DFT results

Calculations on the reaction MoF6 → MoF5* + F* on clean amorphous Al$_{2}$O$_{3}$ (in-plane cell area 1.11 nm², pressure of the gas 10 Pa) with transition-state theory on rev-vdW-DF2//r2SCAN+rVV10 (remark: this method missed its lab check on sticking probabilities; a higher saddle may lie on the way; one patch of a glass that a learned potential made; the adsorbed molecule has a nearly broken bond) yield a log10(k/s⁻¹) from the adsorbed state at 250 °C of 12.4.
With PBE0-D3(BJ) on r2SCAN+rVV10 geometries, we obtain for the reaction Si-O + HF → Si-F + H-O of one molecule with one Si-O bond in methylated silica glass (SiCOH) with equal numbers of methyl groups and Si atoms (simulation cell Si$_{22}$C$_{22}$O$_{33}$H$_{66}$) (attack on Si bonded to 2 O and 2 C, cleaving one 1.64 Å bond to O that bridges 2 Si at 137°, site chosen for low TS energy) (remark: not checked against measurements; the glass is a bond-switching model) an energy of the pre-reaction complex relative to the gas-phase molecule and the bare glass of -0.43 eV.
Calculations on α-MoO$_{3}$(010) following HF adsorption on the bare surface to θ = 7.0 nm⁻² (1.29 nm^2 surface supercell) with r2SCAN+rVV10 (remark: a rebuilt layer, which a real surface needn't reach; the slab may be too thin) yield a surface-modification-induced change in vacuum level relative to the electrostatic potential at the slab center of -0.51 eV.
With hybrid DFT (HSE06), we obtain for N on O's site in α-quartz SiO2 [P3221] (charge +1, spin 1, about C1 symmetry, nucleus: Si with 3 O at 1.58 to 1.59 Å and 1 N at 1.81 Å, 1.81 Å from the atom with the most spin) (remark: HSE06, which gave the structure, may spread the hole too far; the isotropic part lacks core polarization) an isotropic hyperfine constant a(²⁹Si) of 21.5 MHz and a silicon-29 dipolar hyperfine coupling constant (A∥ − A$_{iso}$)/2 of -0.44 MHz.
With rev-vdW-DF2, we obtain for the reaction H2* → 2 H* on Ru(0001) precovered with 1.9 dmpd per nm² (1.59 nm² cell, dmpd: 2,4-dimethylpentadienyl) (remark: this method missed its lab check on clean surfaces' barriers) a reverse E$_{a}$ relative to isolated adsorbed products of 0.72 eV and an apparent activation energy relative to the gas-phase reactant of -0.22 eV.
Calculations on aqueous-phase Si–N bond cleavage by H2O, assisted by H$_{3}$PO$_{4}$, at the Si(OH)$_{2}$-NH linkage of the ring Si(OH)$_{2}$NH(SiH$_{2}$NH) (cluster model of silicon nitride) (3 additional explicit H₂O, etchant at 1 mol L⁻¹, associative reaction path) with ωB97M-V/SMD//B3LYP-D4 (remark: this method missed its lab check) yield an E$_{elec}$(RC) rel. to isolated reactants of -67.6 kJ/mol, a ΔE$_{elec}$ of TS1 (Si-O formation) vs. separated reactants of -49.1 kJ/mol, an electronic energy of the first intermediate (adduct) relative to the separated reactants of -102.1 kJ/mol, an INT2 (adduct) electronic energy relative to infinitely separated reactants of -101.5 kJ/mol, an electronic energy of the second transition state (Si–N bond breaking with 2 hydrogen transfers) with respect to the isolated reactants of -93.4 kJ/mol and an electronic energy of the product complex relative to the isolated reactants of -175.4 kJ/mol.
With DFT (PBEsol), we obtain for Au_6 cluster supported on a WS$_{2}$ monolayer (most favorable adsorption geometry found, cluster unreacted with the surface) (remark: the same calculation in r2SCAN+rVV10 missed its lab check) a per-atom dissociation energy of the supported cluster into isolated adatoms of 1.60 eV, an energy per atom above the bulk-metal reference of 1.23 eV, a per-atom atomization energy of the supported cluster, to free atoms and the bare surface of 2.51 eV, a fragmentation energy into adsorbed clusters of 4 and 2 atoms of 1.87 eV and a fragmentation energy into adsorbed clusters of 3 and 3 atoms of 2.85 eV.
With DFT (PBEsol), we obtain for the band of the skeletal bend at Mo bonded to five C and O (mixed with the skeletal bend at O bonded to C and Hf; the highest in wavenumber of 3 such; one mode per cell) at the reacting site after the step Mo(CO)6 → Mo(CO)5* + CO on hydroxylated monoclinic HfO2(-111), with 2.3 terminal OH and 2.3 bridging OH per nm² (1.3 nm² cell) (remark: such values missed their lab check in r2SCAN+rVV10; the product may have lower forms) a vibrational frequency in the harmonic approximation of 640 1/cm.